DFT results

Formula & Symmetry & Functional & Electron band mass [m_0] \\
\hline
rhombohedral CoBO$_3$ & R-3c, rhombohedral & r²SCAN+U & 1.80 \\
orthorhombic AgSbSe & Pnma, orthorhombic & r²SCAN+rVV10 & 0.36 \\
Sr3GdCoO6 & R-3c & r²SCAN+U & 7.50 \\
monoclinic Ce$_2$KBr$_6$ & C2/m, monoclinic & r²SCAN+U & 11.00 \\
monoclinic CaMnAl$_4$SiO$_{20}$P$_3$H$_5$ & C2/m, monoclinic & r²SCAN+U & 1.10 \\
Mg2FeO4 & Cmmm & r²SCAN+U & 1.50 \\
monoclinic SrRaSiS$_4$ & P2$_1$/m, monoclinic & r²SCAN+rVV10 & 0.96 \\
GeF2 & C2/c & r²SCAN+rVV10 & 1.00 \\
BiVO4 & Pbcn & r2SCAN meta-GGA & 1.70 \\
triclinic MnHgBr$_5$ & P-1, triclinic & r²SCAN+U+rVV10 & 2.30 \\
monoclinic Li$_2$VAsO$_7$C & P2$_1$/m, monoclinic & r2SCAN meta-GGA & 8.20 \\
orthorhombic ScAgLa$_2$Te$_5$ & Cmc2$_1$, orthorhombic & r²SCAN+rVV10 & 0.75 \\
rhombohedral Li$_6$RbSbO$_6$ & R-3m, rhombohedral & r2SCAN meta-GGA & 0.51 \\
monoclinic Sn$_2$SiS$_4$ & Cm, monoclinic & r²SCAN+rVV10 & 0.49 \\
Li2CuPdF6 & P1 & r2SCAN meta-GGA & 7.80 \\
monoclinic TiCe$_2$K$_3$Se$_6$ & C2/m, monoclinic & r²SCAN+rVV10 & 2.40 \\
K2IrTe3O12 & C2/m & r2SCAN meta-GGA & 23.00 \\
orthorhombic Rb$_2$BO$_3$H & Pnma, orthorhombic & r2SCAN meta-GGA & 0.51 \\
trigonal ZnCdHgF$_6$ & P-31c, trigonal & r2SCAN meta-GGA & 0.46 \\
CsB5O8 & P21/c & r2SCAN meta-GGA & 0.55 \\
monoclinic AlAgTeSe & Cc, monoclinic & r²SCAN+rVV10 & 0.16 \\
monoclinic PaRb$_2$Sb$_2$S$_6$ & C2/m, monoclinic & r²SCAN+rVV10 & 1.50 \\
rhombohedral Mn$_6$Mg$_4$TlO$_{15}$ & R32, rhombohedral & r²SCAN+U & 2.60 \\
trigonal PtAgCsBr$_6$ & P312, trigonal & r²SCAN+rVV10 & 4.90 \\